First-principles data

* Mg2Hg2Te3Se (Fmm2): PET-MAD-S 1.6 (machine-learned potential) vt (polycrystal) 1.526 km s⁻¹, θD from elastic constants 159.4 K